r2SCAN+U gives Pu(SeO3)2 (plutonium(IV) selenite) (P2_1/c) a mean net atomic charge of Pu from Bader analysis of 2.65 e, a mean net atomic charge of Se from Bader analysis of 2.13 e and a mean net atomic charge of O from Bader analysis of -1.15 e. r2SCAN+rVV10 predicts that C16H19NO2 (C2) has a mean net atomic charge of C from Bader analysis of 0.10 e, a mean net atomic charge of H from Bader analysis of 0.12 e, a mean net atomic charge of O from Bader analysis of -1.29 e and a mean net atomic charge of N from Bader analysis of -1.20 e. r²SCAN predicts that Sn4As3P (P4/mmm) has a mean net atomic charge of Sn from Bader analysis of 0.79 e, a mean net atomic charge of As from Bader analysis of -0.74 e and a mean net atomic charge of P from Bader analysis of -0.92 e. r2SCAN+rVV10 predicts that Ba10Sn5Te14S6 (Pm) has a mean net atomic charge of Ba from Bader analysis of 1.46 e, a mean net atomic charge of Sn from Bader analysis of 1.02 e, a mean net atomic charge of Te from Bader analysis of -0.92 e and a mean net atomic charge of S from Bader analysis of -1.15 e. r2SCAN+rVV10 predicts that Rb3Cr2NpSe6 (C2/m) has a mean net atomic charge of Rb from Bader analysis of 0.77 e, a mean net atomic charge of Cr from Bader analysis of 1.28 e, a mean net atomic charge of Np from Bader analysis of 1.81 e and a mean net atomic charge of Se from Bader analysis of -1.11 e. r2SCAN+rVV10 gives Ag2CdSnTe3S (Cm) a mean net atomic charge of Ag from Bader analysis of 0.22 e, a mean net atomic charge of Cd from Bader analysis of 0.69 e, a mean net atomic charge of Sn from Bader analysis of 1.00 e, a mean net atomic charge of Te from Bader analysis of -0.43 e and a mean net atomic charge of S from Bader analysis of -0.84 e. r2SCAN+U predicts that NaTiCl2F2 (C2/c) has a mean net atomic charge of Na from Bader analysis of 0.91 e, a mean net atomic charge of Ti from Bader analysis of 2.06 e, a mean net atomic charge of Cl from Bader analysis of -0.72 e and a mean net atomic charge of F from Bader analysis of -0.77 e. r²SCAN predicts that Ta4NbW5 (P4/mmm) has a mean net atomic charge of Ta from Bader analysis of 0.70 e, a mean net atomic charge of Nb from Bader analysis of 0.69 e and a mean net atomic charge of W from Bader analysis of -0.69 e. r2SCAN+rVV10 predicts that C30H48O2 (P-1) has a mean net atomic charge of C from Bader analysis of 0.07 e, a mean net atomic charge of H from Bader analysis of 0.00 e and a mean net atomic charge of O from Bader analysis of -1.16 e. r2SCAN+rVV10 gives BaGeSb (P-6m2) a mean net atomic charge of Ba from Bader analysis of 1.29 e, a mean net atomic charge of Ge from Bader analysis of -0.58 e and a mean net atomic charge of Sb from Bader analysis of -0.71 e. r2SCAN+rVV10 gives C16H16N2O3S (P-1) a mean net atomic charge of C from Bader analysis of 0.27 e, a mean net atomic charge of H from Bader analysis of 0.12 e, a mean net atomic charge of O from Bader analysis of -1.18 e, a mean net atomic charge of N from Bader analysis of -1.32 e and a mean net atomic charge of S from Bader analysis of -0.02 e. r²SCAN gives Zr4TaZn3 (P4/mmm) a mean net atomic charge of Zr from Bader analysis of 1.06 e, a mean net atomic charge of Ta from Bader analysis of -0.99 e and a mean net atomic charge of Zn from Bader analysis of -1.08 e.